First-principles data

At the RPBE//rev-vdW-DF2 level, the reaction RhCl3* → RhCl2* + Cl* on Rh(111) precovered with 9.9 O per nm² (1.01 nm² cell) (remark: this method puts whole depositions too far uphill; the layer rearranges into a higher form than its reference, and a lower one may exist; the search may have missed a lower arrangement of the layer) shows a ΔE_rxn (species adsorbed separately) of 0.51 eV.
According to LC-ωPBE-D3(BJ)/SMD//B3LYP-D4, Si–N bond scission by aqueous HF/H3PO4 in the SiN_x model cluster SiH(OH)2-NHSiH3 (3 further explicit waters, etchant at 1 mol/L, its parts already together, associative path) (remark: this method missed its lab check; no saddle was found, so a constrained structure stands in for it) has a G_rel(TS2) at 25 °C (Si–N bond rupture, isolated reactants = 0) of -8.8 kJ mol⁻¹.
At the HSE06 level, wurtzite ZnO with Mn on 33.3% of the cation sites (stress-free, one quasi-random Zn32Mn16O48 cell, single domain) (remark: not checked against measurements; an electronic state is unsure) shows an elastic tensor component C11 of 193 GPa, an elastic tensor component C12 of 117 GPa, an elastic tensor component C13 of 104 GPa, an elastic tensor component C33 of 191 GPa and an elastic tensor component C44 of 37 GPa.
At the PBEsol ΔSCF on r2SCAN+rVV10 geometries level, a C atom (in C3H9O4Si; bonded to 3 H and O) of the adsorbed product of the step O-SiHMe(OEt)* + O3 → O-SiH(OEt)(OOOMe)* (earlier: SiHMe(OEt)2 binds at O-H and loses OEt as EtOH) on α-cristobalite SiO2(101) surface with 4.9 single silanol groups per nm² (coverage 0.61 per nm²) (remark: its lab check passed, but had no case like this; the product may have lower forms) shows a C 1s binding energy (referenced to the vacuum level of the adsorbate-free surface, calibrated to one measured line) of 291.81 eV.